| crystal | symmetry | system | theory | remark | result |
|---|---|---|---|---|---|
| NaTaBr6 | C2/m | sheet, 2 layers | HSE06+D3 | - | calculated smallest direct gap 3.021 eV |
| Al3Ga2AsSb4 (010) surface | Cm, monoclinic | 6.4 Å film | sX-LDA | - | ionization potential 5.39 eV |
| Zn3Cu2Ag (110) surface | P4/mmm, tetragonal | 8.0 Å film | r²SCAN+SOC | - | surface energy 1.32 J/m2 |
| La6CaTe8 | I4/mmm, tetragonal | neutral Vac_{La}, 30-atom cell, from the pure elements | TM | doubtful: it includes the strain energy of another functional's geometry | formation energy 2.59 eV |
| TiPt3S3Se5 | Cm | - | rVV10 | - | density of states within about 0.4 eV of the Fermi level 0.218 states/eV per atom |
| PtRh3Ca2 | R-3m, rhombohedral | Mg_{Ca}, 1 in 8 | r²SCAN | - | density of states within about 0.4 eV of the Fermi level 0.749 states/eV per atom |
| MnInCu2Se4 | I-42m, tetragonal | Mg_{In}, 1 in 4 | GGA-PBEsol | - | lattice constant a 5.648 Å; lattice constant c 11.17 Å; mean distance from the doped site to its 4 nearest neighbours 2.576 Å; change in volume per atom -0.909 % |
| HfTlSe2Cl (100) surface | P21/m, monoclinic | 8.2 Å film | N12 | - | electron affinity 3.67 eV |
| BaCu2Se2 | P-3m1 | (11-20) surface, 8.3 Å film | MS-B86bl | - | electron affinity 2.07 eV |
| BiSc3S6 (010) surface | P21/m, monoclinic | 7.5 Å film | HSE | - | calculated smallest direct gap 2.554 eV |
| epsilon-InAu3 (001) surface | - | 15.4 Å film | OFR2 | - | density of states within about 0.2 eV of the Fermi level 0.298 states/eV per atom |
| trirutile VTa2O6 | - | - | r²SCAN+rVV10 | not the ground state | largest spin moment on one atom 2.192 μB |